DFT results

Ge2Sn4Se5Te (P3m1), -0.5% biaxial strain in the (11-20) plane; r2SCAN meta-GGA; frequency of the lowest Γ-point optical mode (negative values denote imaginary frequencies) 24.84 cm^-1
famatinite Cu₃SbS₄ (I-42m), +2% strain along the [100] axis, no transverse cell relaxation; r2SCAN meta-GGA; ⟨d_NN⟩ 2.322 Å; minimum first-shell distance around Cu 2.302 Å; longest Cu bond length in the first coordination shell 2.314 Å